Computed values

When Al on Sb's site in BaAl2Sb2O7 (R32) (in the growth that favours it most) is calculated with r2SCAN with HSE06 band edges (remark: further charges may be stable), the defect formation energy at the valence band maximum (q = 0) is 1.63 eV, the defect formation energy at the valence band maximum (q = -1) is 5.79 eV and the defect formation energy at the valence band maximum (q = -2) is 9.91 eV.
When interstitial F (F_i) in monoclinic Nb2OF8 (P2/c, No. 13) is calculated with HSE06, the donor level (0/+) above Ev is 1.83 eV, the donor level (0/+) below Ec is 4.55 eV, the acceptor level (-/0) above Ev is 2.51 eV and the acceptor level (-/0) below Ec is 3.86 eV.
We ran PBE0 on an Al–vacancy defect pair (AlSn–VO) in tetragonal rutile SnO2 and found that its pair binding energy (Al_Sn^× + V_O^•• ⇌ (Al_Sn–V_O)^••, energy cost of separating the pair) is 0.79 eV and its pair binding energy (Al_Sn′ + V_O^•• ⇌ (Al_Sn–V_O)^•, energy cost of separating the pair) is 1.46 eV.
When Rh on Cu's site in delafossite CuRhO2 (R-3m) (in the growth that favours it most) is calculated with r2SCAN with HSE06 band edges (remark: further charges may be stable), the E_form (EF at midgap) is 1.15 eV.
We ran r²SCAN on the (11-24) facet of hexagonal CaHgPb (P6_3/mmc, No. 194) (CaHgPb-terminated, with CaHgPb beneath) and found that its displacement of surface calcium atoms away from the middle of the slab is -0.16 angstrom, its displacement of surface mercury atoms away from the middle of the slab is -0.59 angstrom and its displacement of surface lead atoms away from the middle of the slab is 0.28 angstrom.
When monoclinic Mg3Se2S (Cc, No. 9) is calculated with r2SCAN+rVV10, the average volume per atom is 25 Å^3/atom.
When a substitutional Tm impurity at the Cd site (TmCd) in monoclinic CuCdGaS3 (Cm, No. 8) (optimal growth conditions for forming the defect) is calculated with r2SCAN with HSE06 band edges, the E_form (EF at midgap) is 1.26 eV.
We ran r2SCAN+rVV10 with HSE06 band edges on a substitutional F impurity at the Te site (FTe) in tetragonal AgCuAl2Te4 (I-42m, No. 121) (optimal growth conditions for forming the defect) and found that its defect formation energy at the valence band maximum (q = +1) is 2.03 eV, its defect formation energy at the valence band maximum (q = 0) is 3.05 eV and its defect formation energy at the valence band maximum (q = -1) is 3.37 eV.
We ran r2SCAN with HSE06 band edges on a substitutional N impurity at the P site (NP) in monoclinic SrP3 (C2/m, No. 12) (8j site at (0.15, 0.25, 0.99), most favorable growth conditions for the defect) and found that its defect formation energy at the valence band maximum (q = +2) is 2.14 eV, its defect formation energy at the valence band maximum (q = +1) is 1.75 eV, its defect formation energy at the valence band maximum (q = 0) is 1.58 eV, its defect formation energy at the valence band maximum (q = -1) is 3.26 eV and its defect formation energy at the valence band maximum (q = -2) is 4.26 eV.
We ran r²SCAN on the (110) surface of Dy2NiSn6 (Cmmm) (ending in Sn over Ni and, on the other side, ending in Sn over Dy) and found that its average surface formation energy is 0.88 J m⁻² and its mean direction-averaged surface stress (tensile positive) is 1.3 N/m.
We ran r²SCAN on the (0001) facet of trigonal TlPd2Se3 (P-3m1, No. 164) (Tl-terminated, with 3 Se beneath) and found that its displacement of surface thallium atoms away from the middle of the slab is -0.05 angstrom.
We ran HSE06 on the (100) facet of monoclinic Mg2NiTa2O8 (C2/c, No. 15) (terminated by a half layer of Ni, with O beneath, from the bulk band edges) and found that its CBM depth below vacuum is 1.9 eV.
We ran r²SCAN on the (110) facet of orthorhombic Ti2ZnB2 (Cmmm, No. 65) (Zn-terminated, with B beneath and, on the other side, B-terminated, with Ti beneath) and found that its average surface formation energy is 3.08 J m⁻² and its mean direction-averaged surface stress (tensile positive) is 2.5 N/m.
When a substitutional Ga impurity at the Si site next to a substitutional vanadium impurity at the Si site in 4H-SiC is calculated with HSE06, the acceptor level (-/0) above Ev is 1.56 eV, the acceptor level (-/0) below Ec is 1.58 eV, the double acceptor level (2-/-) above Ev is 2.58 eV and the double acceptor level (2-/-) below Ec is 0.56 eV.
When the (011) facet of Pt2Mo-type MoNi2 (Ni-terminated, with Mo beneath) is calculated with r²SCAN, the mean of the two principal surface stresses (tension positive) is 3.7 N/m.
We ran r2SCAN with HSE06 band edges on a substitutional Ca impurity at the Y site (CaY) in monoclinic Y2(CN2)3 (C2/m, No. 12) (remark: further charges may be stable) and found that its ZPL of the conduction-band-to-defect transition (initial charge state 0) is 2.66 eV, its relaxation energy for electron capture in charge state 0 is 0.61 eV, its average vibrational quantum for electron capture by a centre of charge 0 is 52 meV, its HR factor S, lower limit (e⁻ capture, charge state 0) is 11.6, its classical barrier height Eb for radiationless electron capture at defect charge 0 is 1.73 eV and its peak photon energy emitted if electron capture by the 0 charge state is radiative is 2.05 eV.
When the (10-10) surface of LaScRh2Ga2 (P-3m1) (ending in LaSc over RhGa and, on the other side, ending in RhGa over RhGa) is calculated with r²SCAN, the average surface formation energy is 1.60 J m⁻² and the mean direction-averaged surface stress (tensile positive) is 0.9 N/m.
We ran r²SCAN on a random alloy of Cu2CdSnSe0.417S3.583 (I-42m) and found that its average volume per atom is 22 Å^3/atom.
When the Si vacancy (VSi) in pabstite (BaSnSi3O9) is calculated with r2SCAN with HSE06 band edges, the double donor level (+/2+) above Ev is 1.54 eV, the double donor level (+/2+) below Ec is 4.25 eV, the donor level (0/+) above Ev is 1.66 eV, the donor level (0/+) below Ec is 4.13 eV, the acceptor level (-/0) above Ev is 2.53 eV and the acceptor level (-/0) below Ec is 3.27 eV.
When a vacancy–vacancy defect pair (VO–VTi) in anatase TiO2 (I4_1/amd, No. 141) is calculated with HSE06 (remark: the host may rearrange around v_O–v_Ti(+2); a lower state of v_O–v_Ti(+2) may be missing; shallow levels aren't counted), the highest stable charge state is 2 e.
We ran r2SCAN with HSE06 band edges on a substitutional S impurity at the O site (SO) in antipolar orthorhombic ZrO2 (8c lattice site at (0.13, 0.71, 0.37) in reduced coordinates) (remark: further charges may be stable) and found that its ZPL of the conduction-band-to-defect transition (initial charge state +2) is 3.20 eV, its relaxation energy for electron capture in charge state +2 is 2.07 eV, its average vibrational quantum for electron capture by a centre of charge +2 is 50 meV, its HR factor S, lower limit (e⁻ capture, charge state +2) is 41.4, its classical barrier height Eb for radiationless electron capture at defect charge +2 is 0.15 eV and its peak photon energy emitted if electron capture by the +2 charge state is radiative is 1.13 eV.
We ran r²SCAN on the (001) facet of tetragonal Mg4NiPt3 (I4/mmm, No. 139) (NiPt-terminated, with 2 Mg beneath) and found that its workfunction is 4.5 eV.
We ran HSE06 on the (100) facet of tetragonal Sr3AlO4F (I4/mcm, No. 140) (Sr-terminated, with 2 O beneath, from the bulk band edges) and found that its CBM depth below vacuum is -1.0 eV.
When the (10-11) facet of rhombohedral Mg3N2 (R-3c, No. 167) (terminated by a half layer of Mg, with N, Mg and Mg beneath, from the bulk band edges) is calculated with r²SCAN, the CBM depth below vacuum is 2.8 eV.
We ran r²SCAN on the (110) facet of orthorhombic Ag2SiS3 (Cmc2_1, No. 36) (terminated by 2 S, with Si beneath) and found that its calculated surface gap is 1.70 eV.
We ran r2SCAN with HSE06 band edges on a substitutional Mg impurity at the Y site (MgY) in orthorhombic Y3ScO6 (Cmc2_1, No. 36) (8b site (0.2, 0.39, 0.05)) and found that its acceptor level (-/0) above Ev is 1.23 eV and its acceptor level (-/0) below Ec is 4.17 eV.
As measured, Gd2GeO5 (P21/c) has a density of 7.07 g/cm³. We ran r²SCAN on monoclinic Gd2GeO5 (P2_1/c, No. 14) and found that its energy above hull (E_hull) is 0.0 meV per atom, its E_coh is 6.36 eV/atom and its mass density is 7.10 g cm⁻³.
We ran r2SCAN with HSE06 band edges on a substitutional Li impurity at the Be site (LiBe) in tetragonal Cu2BeSnSe4 (I-4, No. 82) (optimal growth conditions for forming the defect) and found that its E_form (EF at midgap) is 0.29 eV.
When the (110) surface of Ca2ZnN2 (I4/mmm) (ending in Ca2ZnN2 over Ca2ZnN2, from the bulk band edges) is calculated with r²SCAN, the IP is 3.6 eV.
We ran r²SCAN on the (110) facet of cubic Yb2Ge2O7 (Fd-3m, No. 227) (terminated by a half layer of YbGe, with 2 O beneath) and found that its displacement of surface ytterbium atoms away from the middle of the slab is -0.04 angstrom and its displacement of surface germanium atoms away from the middle of the slab is -0.54 angstrom.
We ran r²SCAN on the neutral Pd vacancy (VPd) in cubic PdIn (Pm-3m, No. 221) (in the palladium-rich limit) and found that its energy of formation is 0.8 eV.
We ran r²SCAN on the (110) surface of Ti3Ni4Sb4 (I-42m) (ending in Ni over Ti2Sb2, from the bulk band edges) and found that its IP is 4.7 eV.